At the r²SCAN level, amorphous titanium silicon aluminum oxide (Si/(Ti+Si+Al) = 0.34, Al/(Ti+Si+Al) = 0.16) (remark: a learned potential made the glass) shows a static k value of 12.1.
At the r²SCAN level, amorphous aluminum silicon oxide (Si/(Al+Si) = 0.29) (remark: a learned potential made the glass) shows a static k value of 7.51.
At the r²SCAN level, amorphous titanium silicon barium oxide (Ti0.84Si0.1Ba0.06O1.94) (remark: a learned potential made the glass) shows a static k value of 24.7.
According to r²SCAN, amorphous In69Hf21W10 oxide (remark: a learned potential made the glass) has a static k value of 17.9.
At the r²SCAN level, amorphous indium zinc tin germanium oxide (Zn/(In+Zn+Sn+Ge) = 0.29, Sn/(In+Zn+Sn+Ge) = 0.27, Ge/(In+Zn+Sn+Ge) = 0.14) (remark: a learned potential made the glass) shows a static k value of 13.5.
According to r²SCAN, a-AlYSiBON (20 at.% Al, 11 at.% Y, 5.9 at.% Si, 5.5 at.% B, 39.1 at.% O and 18.4 at.% N) (remark: a learned potential made the glass) has a static k value of 11.4.
At the r²SCAN level, amorphous tantalum yttrium aluminum oxide (Y/(Ta+Y+Al) = 0.45, Al/(Ta+Y+Al) = 0.1) (remark: a learned potential made the glass) shows a static k value of 17.8.
At the r²SCAN level, a-Se-Sb-Ge (22 at.% Sb and 7 at.% Ge, balance Se) (remark: a learned potential made the glass) shows a static k value of 16.9.
According to r²SCAN, amorphous hafnium yttrium niobium zirconium oxide (Y/(Hf+Y+Nb+Zr) = 0.2, Nb/(Hf+Y+Nb+Zr) = 0.16, Zr/(Hf+Y+Nb+Zr) = 0.06) (remark: a learned potential made the glass) has a static k value of 22.0.
At the r²SCAN level, amorphous aluminum silicon boron oxide (Si/(Al+Si+B) = 0.15, B/(Al+Si+B) = 0.14) (remark: a learned potential made the glass) shows a static k value of 6.77.
According to r²SCAN, amorphous lanthanum niobium titanium oxide (Nb/(La+Nb+Ti) = 0.33, Ti/(La+Nb+Ti) = 0.28) (remark: a learned potential made the glass) has a static k value of 25.9.
At the r²SCAN level, amorphous Al45Si39B16 oxynitride with 44% N (remark: a learned potential made the glass) shows a static k value of 7.56.
At the r²SCAN level, a-Si-Zr-O (cation ratio Si:Zr = 87:13) (remark: a learned potential made the glass) shows a static k value of 4.67.
At the r²SCAN level, amorphous hafnium zirconium aluminum oxide (Zr/(Hf+Zr+Al) = 0.33, Al/(Hf+Zr+Al) = 0.13) (remark: a learned potential made the glass) shows a static k value of 19.4.
At the r²SCAN level, amorphous tantalum titanium oxide (Ti/(Ta+Ti) = 0.29) (remark: a learned potential made the glass) shows a static k value of 22.8.
According to r²SCAN, amorphous silicon titanium zinc oxide (Ti/(Si+Ti+Zn) = 0.25, Zn/(Si+Ti+Zn) = 0.25) (remark: a learned potential made the glass) has a static k value of 8.34.
At the r²SCAN level, amorphous hafnium titanium scandium oxide (Ti/(Hf+Ti+Sc) = 0.19, Sc/(Hf+Ti+Sc) = 0.08) (remark: a learned potential made the glass) shows a static k value of 20.5.
According to r²SCAN, amorphous silicon boron aluminum titanium oxide (B/(Si+B+Al+Ti) = 0.21, Al/(Si+B+Al+Ti) = 0.15, Ti/(Si+B+Al+Ti) = 0.15) (remark: a learned potential made the glass) has a static k value of 5.45.
At the r²SCAN level, amorphous niobium lanthanum germanium gallium oxide (La/(Nb+La+Ge+Ga) = 0.18, Ge/(Nb+La+Ge+Ga) = 0.13, Ga/(Nb+La+Ge+Ga) = 0.11) (remark: a learned potential made the glass) shows a static k value of 18.0.
At the r²SCAN level, amorphous hafnium barium oxide (Ba/(Hf+Ba) = 0.43) (remark: a learned potential made the glass) shows a static k value of 15.5.
According to r²SCAN, a-SiBON (23.3 at.% Si, 14.9 at.% B, 47.6 at.% O and 14.2 at.% N) (remark: a learned potential made the glass) has a static k value of 4.28.
At the r²SCAN level, amorphous Hf50Sr35Al15 oxide (remark: a learned potential made the glass) shows a static k value of 14.7.
At the r²SCAN level, a-Se-Te-Ge (23 at.% Te and 19 at.% Ge, balance Se) (remark: a learned potential made the glass) shows a static k value of 12.7.
According to r²SCAN, amorphous zirconium yttrium tantalum oxide (Y/(Zr+Y+Ta) = 0.31, Ta/(Zr+Y+Ta) = 0.1) (remark: a learned potential made the glass) has a static k value of 24.1.
According to r²SCAN, a-ZrHfON (29.2 at.% Zr, 5.1 at.% Hf, 59.8 at.% O and 5.9 at.% N) (remark: a learned potential made the glass) has a static k value of 23.7.
At the r²SCAN level, a-Se-Ge-As (24 at.% Ge and 8 at.% As, balance Se) (remark: a learned potential made the glass) shows a static k value of 7.77.
According to r²SCAN, amorphous silicon boron magnesium oxide (B/(Si+B+Mg) = 0.3, Mg/(Si+B+Mg) = 0.13) (remark: a learned potential made the glass) has a static k value of 4.33.
According to r²SCAN, amorphous silicon aluminum oxide (Si0.78Al0.22O1.89) (remark: a learned potential made the glass) has a static k value of 4.40.
According to r²SCAN, a-Se-Ge-Sb (29 at.% Ge and 5 at.% Sb, balance Se) (remark: a learned potential made the glass) has a static k value of 9.99.
According to r²SCAN, amorphous Ti69Hf23Ta8 oxide (remark: a learned potential made the glass) has a static k value of 25.0.
According to r²SCAN, amorphous Sn62In25Ga8Zn5 oxide (remark: a learned potential made the glass) has a static k value of 16.0.
At the r²SCAN level, amorphous Hf56Zr28Si16 oxide (remark: a learned potential made the glass) shows a static k value of 17.2.